{"compound": "gaseous VOBr⁻", "system": "quartet, anion of: bromooxovanadium", "method": "ωB97X-D3(BJ)", "ZPE correction [eV]": 0.081}
{"compound": "gaseous Ge(NCO)4", "system": "name: tetrakis(isocyanato)germane", "method": "ωB97X-D3(BJ)", "ZPE correction [eV]": 1.506}